First-principles data

WSe2, primary Se recoil, 2H polytype, bonded to 3 W, 150-atom cell at 0 K, at r2SCAN+rVV10's lattice, kicked along [0.8 -1 0.2 -0.14], 60° from pointing at a bonded neighbour, on a line that passes 1.5 Å from the Se atom 3.0 Å ahead; r2SCAN molecular dynamics (remark: not checked against measurements; may be off, as a trajectory didn't conserve energy well; from the kinematics of one head-on collision with a free atom); threshold Xe ion energy for any lasting displacement damage 16.0 eV; minimum incident electron energy to transfer the threshold displacement energy (any surviving defect) 391 keV
InGaAs2, primary Ga recoil, CuAu-ordered zinc blende structure, bonded to 4 As, 144-atom cell at 0 K, kicked about 3° off [-1-1-1], 68° from pointing at a bonded neighbour, on a line that passes 2.2 Å from the In atom 3.5 Å ahead; r2SCAN molecular dynamics (remark: not checked against measurements; from the kinematics of one head-on collision with a free atom); threshold Xe ion energy for any lasting displacement damage 7.99 eV; minimum incident electron energy to transfer the threshold displacement energy (any surviving defect) 193 keV